Q: What does PBE+D3(BJ) give for a sheet of CdSnS3 (space group R3m) (1 layer)?
A: The formation energy is -0.3 eV/atom.

Task: estimate the PET-OMAD-S (machine-learned potential) result for the (100) ordered Sn0.5Ge0.5 surface (space group Pmma, No. 51) (6.5 Å film, hydrogen-capped).
Answer: surface energy relative to the bulk and H2 molecules 0.358 J/m²

Q: What does HSE03 give for Cs2PbSnI4Br2 (space group Pmmm, No. 47) (remark: doubtful: it includes the strain energy of another functional's geometry)?
A: The energy of mixing from Cs2PbSnBr6 and Cs2PbSnI6 in the P4/mmm structure is 16.72 meV/atom.

Q: What does PBE+D3(BJ) give for ordered InTe0.5Se0.5 (space group Cm, No. 8)?
A: The volume is 32 Å³/atom.

Q: What does DFT-LDA give for an atomically thin sheet of BiSbS2I2 (space group Pmc2_1, No. 26) (2 layers)?
A: The electron affinity is 4.9 eV.

Task: estimate the PET-OMAD-S (machine-learned potential) result for Mg2GeSiN4 (space group Pc).
Answer: bulk modulus 162 GPa

Q: What does SCAN give for SnPt2Se6 (tin platinum selenide) (space group P-3m1, No. 164) (remark: doubtful: it includes the strain energy of another functional's geometry)?
A: The formation energy is -0.4 eV/atom.

Task: estimate the DFT (PBEsol) result for intermetallic TiWSn4 (space group Fdd2, No. 43).
Answer: volume 21 Å³/atom

Q: What does PBE+D3(BJ) give for the (100) Cu2GaBS4 surface (space group I-4, No. 82) (12.7 Å film)?
A: The theoretical smallest direct gap is 1.252 eV.

Q: What does rev-vdW-DF2 give for the (10-10) surface of TaMoN2 (space group P-3m1) (5.0 Å film) (remark: doubtful)?
A: The density of states within about 0.2 eV of the Fermi level is 0.375 states/eV per atom.

Q: What does r2SCAN+rVV10 give for the Te_W^{0} defect in ordered W0.5Mo0.5STe (space group P-6m2, No. 187) (24-atom cell)?
A: The theoretical gap between filled and empty levels is 0.000 eV.

Task: estimate the DFT (PBEsol) result for the Si_Co defect in Li2CoNiO4 (lithium cobalt nickel oxide) (space group Imma, No. 74) (1 in 4).
Answer: density of states within about 0.4 eV of the Fermi level 0.248 states/eV per atom, spin polarisation near the Fermi level 76.81 %, net spin moment of the cell 5.002 μB and largest spin moment on one atom 0.977 μB